| formula | case | functional | closest V-Mo separation at the solute atom [Å] | V solute charge from Bader analysis [e] | atomic magnetic moment of the V solute, Hirshfeld partitioning [μ_B] | Voronoi cell volume of the V solute [Å3] |
|---|---|---|---|---|---|---|
| V at the bcc Mo Σ5 (210)[001] symmetric tilt GB | most stable site, one solute atom per 0.89 nm² | r2SCAN | 2.45 | 0.58 | 0.00 | 15.0 |